Computed values

Within HSE06 (relaxed in HSE06) + transition-state theory with r2SCAN prefactors, hydrogen interstitial (H_i) in low-density amorphous InGaZnO$_{4}$, density 4.75 g/cc (average of all samples) (remark: a learned potential made the glass; the activation energy is too high, to judge by measurements) is found to have a trap-limited defect diffusivity at 100 °C as log10(D in cm²/s), E$_{F}$ at the CBM, trapping in charge state -1 of -21.8, a trap-limited defect diffusivity at 200 °C as log10(D in cm²/s), E$_{F}$ at the CBM, trapping in charge state -1 of -17.5, a trap-limited defect diffusivity at 300 °C as log10(D in cm²/s), E$_{F}$ at the CBM, trapping in charge state -1 of -14.7 and a trap-limited defect diffusivity at 400 °C as log10(D in cm²/s), E$_{F}$ at the CBM, trapping in charge state -1 of -12.8.
the aqueous cleavage of the Si-Ge bond of SiH2(OH)-Ge(SiH3)3 (a cluster model of SiGe) by OH⁻ (3 further explicit waters, etchant at 1 mol/L, direct path with no adduct) was studied in LC-ωPBE-D3(BJ)/SMD//B3LYP-D4 (remark: this method missed its lab check; the change with temperature is unreliable; ωB97M-V's barriers for Ge and SiGe are far above those from measured etch rates), where its log10 of the pseudo-first-order Eyring rate constant per bond in s⁻¹ at 80 °C and 1 mol/L etchant equals 2.9.
Within r2SCAN-D4//ωB97X-D3(BJ), gaseous PbI4 (name: lead tetraiodide) (remark: not checked against measurements; probably a little low, as the bonds to iodine come out too short) is found to have an electron affinity at the fixed neutral geometry of 2.84 eV and a VDE of the anion of 3.69 eV.
The reaction Ru(chd)(CO)3 → C9H7O3Ru* + H* (by C-H scission; Ru(chd)(CO)3 = tricarbonyl(1,3-cyclohexadiene)ruthenium) at a full inhibitor layer of butanethiol (bound by BuSH → C4H9S* + ½ H2; 5.7 per nm²), less one molecule per cell, on bare Ru(0001) (1.57 nm² cell) was studied in rev-vdW-DF2//r2SCAN+rVV10 (remark: not checked against measurements; an unconfirmed saddle), where its ΔE$_{TS}$ (vs. separated reactants) equals 1.07 eV, its activation barrier relative to the adsorbed state equals 1.46 eV and its increase in TS energy caused by the inhibitor, relative to the uninhibited surface, each at its best site equals 3.47 eV.
Within ωB97M-V//ωB97X-D3(BJ), the gas-phase electron-impact dissociative ionization e + C$_{2}$F$_{5}$Cl → CF$_{3}$CFCl⁺ + F + 2e (parent molecule: chloropentafluoroethane) is found to have a thermochemical threshold at 0 K of 13.85 eV.
Within r2SCAN ΔSCF on r2SCAN+rVV10 geometries, a surface Al atom (bonded to 3 O and F, and to C of the adsorbate; 1.4 Å below the adsorbate-free surface's top heavy atom) beside reacted GaMe3 (split into C2H6Ga (on F) and CH3 (on Al)) on amorphous Al$_{2}$O$_{3}$ surface with F at an areal density of 7.2 atoms/nm² (adsorption density 0.90 nm⁻²) (remark: its lab check passed, but had no case like this; one small patch, and a learned potential made the glass; the surface is metastable, as it has a lower form; its calibration, in a metal, may not carry over; other products may be lower) is found to have an Al 2p3/2 core ionization energy (relative to the vacuum level of the surface with no adsorbate, calibrated using one experimental peak) of 81.00 eV.
Within PBE0-D3(BJ), the gas-phase reaction Ta(SiMe3)F4 → TaF4 + SiMe3 (remark: not checked against measurements) is found to have a DH_298 (bond dissociation enthalpy) of 234.1 kJ/mol and a ΔS of reaction at T = 298 K and p = 1 bar of 168 J/(mol K).
Within DD-RSH-CAM, Fe on Sn's site in rutile SnO2 (space group P42/mnm) (remark: this charge state isn't settled) is found to have a d$_{min}$(Fe–O), q = +2 of 1.93 Å, a Δr(Fe) from the lattice site, q = +2 of 0.00 Å, a d$_{min}$(Fe–O), q = +1 of 1.91 Å, a Δr(Fe) from the lattice site, q = +1 of 0.25 Å, a d$_{min}$(Fe–O), q = 0 of 1.94 Å and a Δr(Fe) from the lattice site, q = 0 of 0.15 Å.
An In atom (bonded to 5 O; 3.73 Å from the defect) at an O vacancy holding one H (charge +1; as H on metal; the missing O was bonded to 1 In and 2 Zn; nearest metals In at 1.8 Å, Zn at 2.1 Å, Zn at 2.7 Å, In at 3.6 Å and In at 3.6 Å) in amorphous In-Zn oxide (In:Zn = 5:1) was studied in DFT-r2SCAN (remark: not checked against measurements; a learned potential made the glass; without the cell's charged background, about 0.2 eV higher per unit of positive charge; with the core hole its sign may differ), where its initial-state indium 1s core-electron binding energy minus its mean value in the film without defects equals 0.23 eV and its initial-state chemical shift of the In 1s XPS binding energy from the same atom's defect-free value equals -0.14 eV.
Within HISS, missing O atom with 2 H atoms added, near the boundary of amorphous Al$_{2}$O$_{3}$ on amorphous SiO$_{2}$ (within non-crystalline Al$_{2}$O$_{3}$, 2.1 Å from interface no. 1) (remark: one site in one model; an unsure charge correction; a lower structure may be missing; not checked against measurements) is found to have a passivation energy gain relative to 2 free H atoms (positive = bound), for charge +2 both with and without the added atoms of 4.15 eV and a binding energy of 2 H relative to free atoms (positive = bound), with the Fermi level at midgap of amorphous Al$_{2}$O$_{3}$ of 4.15 eV.
Methoxo(methyl)bis(methylcyclopentadienyl)hafnium adsorbed on a full inhibitor layer of butanethiol (bound by BuSH → C4H9* + S* + ½ H2; 2.7 per nm²), less one molecule per cell, on bare W(110) slab (1.48 nm² periodic slab model) was studied in optB88-vdW//r2SCAN+rVV10 (remark: not checked against measurements), where its molecular E$_{ads}$, negative for exothermic adsorption equals -1.26 eV.
Within r2SCAN ΔSCF on r2SCAN+rVV10 geometries, a surface Si atom (bonded to 3 O, and to C of the adsorbate; 0.9 Å below the adsorbate-free surface's top heavy atom) beside reacted AlMe3 (split into C2H6Al (on O) and CH3 (on Si)) on amorphous SiO2 with 4.1 OH per nm² (coverage 0.69 per nm²) (remark: its lab check passed, but had no case like this; one small patch, and a learned potential made the glass; the surface is metastable, as it has a lower form; other products may be lower) is found to have a Si 2p3/2 core ionization energy (relative to the vacuum level of the surface with no adsorbate, calibrated using one experimental peak) of 108.87 eV, a silicon 2p3/2 core-electron binding energy shift (ΔCEBE) from the same level in the substrate of 0.01 eV, an initial-state Si 2p3/2 chemical shift referenced to the substrate signal of 0.00 eV and a final-state term of ΔE$_{B}$(Si 2p3/2) relative to the substrate peak of 0.01 eV.
the gas-phase reaction ZrCl3(NEtMe) → ZrHCl3 + MeN=CHMe was studied in transition-state theory on CCSD(T)//PBE0-D3(BJ) (remark: not checked against measurements; the saddle lies below the separated products), where its log10 of the high-pressure-limit rate constant in s⁻¹ at 200 °C equals -6.3, its log10 of the high-pressure-limit rate constant in s⁻¹ at 300 °C equals -2.9 and its log10 of the high-pressure-limit rate constant in s⁻¹ at 400 °C equals -0.5.
MgO (space group Fm$\bar{3}$m) (under uniaxial tension along [110], all other stress components relaxed) was studied in DFT-r2SCAN (remark: on a k-mesh that may miss the band edges; past the first instability in r2SCAN), where its calculated band-gap energy at 17.5% tensile elongation equals 3.76 eV, its calculated band-gap energy at 20% tensile elongation equals 3.53 eV, its calculated band-gap energy at 22.5% tensile elongation equals 3.30 eV, its calculated band-gap energy at 25% tensile elongation equals 3.09 eV, its calculated band-gap energy at 27.5% tensile elongation equals 2.90 eV and its calculated band-gap energy at 30% tensile elongation equals 2.72 eV.
Within r2SCAN+rVV10//rev-vdW-DF2, the reaction OSiO* → SiO* + O* on Al-terminated Al3Ti(110) (remark: the same calculation in rev-vdW-DF2 missed its lab check; the surface itself rearranges) is found to have an activation energy from the adsorbed reactant of 0.41 eV.
Within r2SCAN+rVV10, the reaction O-[C3H9Si]* + HfCl4 → O-HfCl3* + [C3H9Si]Cl at a full inhibitor layer of (dimethylamino)trimethylsilane (bound by SiMe3(NMe2) + H* → SiC3H9* + C2H7N; 3.9 per nm²) on a-Ta$_{2}$O$_{5}$ with an OH site density of 4.7 sites/nm² (1.27 nm² periodic slab model) (remark: one patch of a glass that a learned potential made; the slab has a lower form) is found to have a q$_{Bader}$ of the reacting O atom at the transition state of -1.17 e, a q$_{Bader}$ of the reacting Si atom at the transition state of 2.90 e, a q$_{Bader}$ of the reacting Hf atom at the transition state of 2.42 e and a q$_{Bader}$ of the reacting Cl atom at the transition state of -0.69 e.
the gas-phase ion-pair formation e⁻ + MoO2Cl(OtBu) → MoO2Cl⁻ + OtBu⁺ (rearranged) + e⁻ was studied in ωB97M-V//ωB97X-D3(BJ) (remark: not checked against measurements; a ground state's spin is unsure), where its thermochemical threshold at 0 K equals 7.52 eV.
Within DFT-PBEsol, diffusion of the Ni self-interstitial in bulk CsCl-type NiAl (remark: not checked against measurements) is found to have a migration energy (E$_{m}$) of 0.20 eV.
the reaction NH2NH* → NHNH* + H* on N/Ti-terminated TiN(100) was studied in r2SCAN+rVV10//rev-vdW-DF2 (remark: not checked against measurements), where its reaction energy for separately adsorbed reactants and products equals 0.44 eV.
Within ωB97M-V/C-PCM//B3LYP-D4, hydrolysis of the Ga–P bond in the GaP cluster model Ga(OH)$_{2}$(H$_{2}$O)-PH$_{2}$ by H2O in aqueous solution (hydrolysis in pure water, 2 additional explicit water molecules) (remark: this method missed its lab check; the metal has fewer neighbors than in many solids, so may react far more easily than its film; the metal may hold too few waters; ωB97M-V's barriers on metals are below measured ones) is found to have an effective activation Gibbs energy at 25 °C (maximum rise above the lowest preceding minimum, reactants included) of 73.0 kJ/mol and a log10 of the reaction rate per bond in 1/s from the Eyring equation for pure water at 25 °C of 0.0.
A neutral Sn atom on Ge's site in H-covered Ge(111) (1.25 nm² simulation cell) was studied in r2SCAN+rVV10, where its mean Sn–host bond length ⟨d⟩ at a site in the outermost atomic layer equals 2.58 Å, its mean distance from Sn in the second atomic layer to its bonded host neighbours equals 2.58 Å, its mean Sn–host bond distance with Sn in the 3rd atomic layer equals 2.59 Å, its mean length of the Sn atom's bonds to the host (in the fourth atomic layer) equals 2.58 Å and its mean length of the Sn atom's bonds to the host (in the eighth atomic layer) equals 2.58 Å.
Within transition-state theory with Eckart tunneling on ωB97M-V//ωB97X-D3(BJ), the gas-phase reaction Si(OCH3)3(CH2CH2CH3) + cyclo[OSiH2OSiH2] → Si(OCH3)2(CH2CH2CH3)(OSiH2OSiH2OCH3) (second reactant: a molecular model of a siloxane ring of two Si; surface modeled: silica) (remark: not checked against measurements; overstated, as the saddle lies below the reactants) is found to have a log10 of the high-pressure-limit rate constant (cm³ molecule⁻¹ s⁻¹) at 100 °C of -16.1, a log10 of the high-pressure-limit rate constant (cm³ molecule⁻¹ s⁻¹) at 200 °C of -16.1, a log10 of the high-pressure-limit rate constant (cm³ molecule⁻¹ s⁻¹) at 300 °C of -16.1 and a log10 of the high-pressure-limit rate constant (cm³ molecule⁻¹ s⁻¹) at 400 °C of -16.1.
One NH3 molecule in organosilicate glass (SiCOH) with one methyl group to three Si (modelled as Si30C10O55H30) (at one cell's lowest site, centred 2.22 Å from the nearest atom of the undisturbed glass, closest contact N to Si 2.01 Å) was studied in rev-vdW-DF2 on r2SCAN+rVV10 geometries (remark: not checked against measurements; the glass is a bond-switching model), where its solution energy (relative to the free gas, negative if bound) equals -0.33 eV.
the gas-phase reaction AlCl2F → AlCl2 + F was studied in a collision-limit estimate on r2SCAN-D4//PBE0-D3(BJ) with Lindemann falloff (remark: not checked against measurements), where its log10 of the upper limit to the rate constant in s⁻¹ at 300 °C in 100 Pa of N$_{2}$ equals -42.5.
Al$_{3}$Ir (space group P6$_{3}$/mmc) was studied in DFT-r2SCAN (remark: not checked against measurements; the lattice has imaginary phonons at 295 K in one or more functionals), where its aa component of the squared intraband plasma frequency, (ħω_p,aa)² equals 11.2 eV² and its squared Drude plasma frequency (ħω_p)² along c equals 12.9 eV².
one Bi atom on free-standing pristine monolayer h-BN (at the transition state for passing through) was studied in r2SCAN+rVV10, where its deformation energy, E$_{def}$, of the 2D sheet equals 12.81 eV.
Within r2SCAN-D4//ωB97X-D3(BJ), the gas-phase dissociative ionization e⁻ + C6F12O → i-C3F7 + CF3CF2CO⁺ + 2 e⁻ (parent molecule: perfluoro(2-methyl-3-pentanone)) is found to have a thermochemical threshold at 0 K of 11.64 eV.
Within DFT-r2SCAN, N migration by the vacancy mechanism in zinc-blende InP (space group F-43m) (path: the lowest for long-range travel, on P's site, paired with a vacancy of P, charge +1) (remark: a rival form or path lies close; this method missed its lab check) is found to have an E$_{m}$(ΔV/V$_{0}$ = -1.5%, hydrostatic strain) of 2.588 eV, an E$_{m}$(ΔV/V$_{0}$ = +1.5%, hydrostatic strain) of 2.459 eV, an activation energy for migration in the most favorable orientation, (001) biaxial strain of -2% of 2.591 eV, an activation energy for migration in the most favorable orientation, (001) biaxial strain of +2% of 2.509 eV, a migration energy at -1% strain under uniaxial stress along [110], most favorable orientation of 2.542 eV and a migration energy at +1% strain under uniaxial stress along [110], most favorable orientation of 2.473 eV.
H$_{2}$SO$_{4}$-mediated Si–O bond scission in the SiO$_{2}$ model cluster Si(OSiH$_{3}$)F$_{2}$-OSiH$_{3}$ in water (3 additional explicit water molecules, 1 M preassociated etchant, associative pathway) was studied in ωB97M-V/C-PCM//B3LYP-D4 (remark: this method missed its lab check; the change with temperature is unreliable), where its per-bond log10 TST rate (rate in s⁻¹) for 1 M preassociated etchant at T = 80 °C equals 0.3 and its per-bond log10 TST rate (rate in s⁻¹) for 1 M preassociated etchant at T = 160 °C equals 0.6.
Within ωB97M-V//ωB97X-D3(BJ), the gas-phase addition MoO2F2 + SiH4 → MoO(SiH3)(OH)F2 (remark: not checked against measurements) is found to have a Δ$_{r}$H(298 K) of 39.7 kJ/mol, a reaction Gibbs energy Δ$_{r}$G at 100 °C and 1 bar of 84.4 kJ/mol, a reaction Gibbs energy Δ$_{r}$G at 200 °C and 1 bar of 96.4 kJ/mol, a reaction Gibbs energy Δ$_{r}$G at 300 °C and 1 bar of 108.0 kJ/mol and a reaction Gibbs energy Δ$_{r}$G at 400 °C and 1 bar of 119.5 kJ/mol.
Within r2SCAN+rVV10, Mg-Zr co-doped wurtzite AlN with 12.5% Mg and 12.5% Zr on the cation sites (stress-free, one Al$_{36}$Mg$_{6}$Zr$_{6}$N$_{48}$ SQS, homogeneous ferroelectric reversal along the path through the layered-hexagonal nonpolar reference) (remark: this method missed its lab check; real films switch at far lower fields) is found to have an ideal coercive field from the steepest point of the switching energy profile, forward of 17.3 MV/cm and a backward-switching intrinsic E$_{c}$, from the steepest gradient of the energy–polarization path of 17.3 MV/cm.
An In atom (bonded to 3 C, and to 3 Ir of the surface) of intact adsorbed InMe3 on p(2×2)-O/Ir(111) (0.25 ML, fcc hollow) (adsorption density 0.98 nm⁻²) was studied in RPBE ΔSCF on r2SCAN+rVV10 geometries (remark: not checked against measurements; at best metastable, as a reacted form is lower), where its core-level In 3d5/2 binding-energy shift (relative to In bonded to 3 C in gaseous InMe3, after adding the adsorbate-free surface's work function) equals -2.33 eV.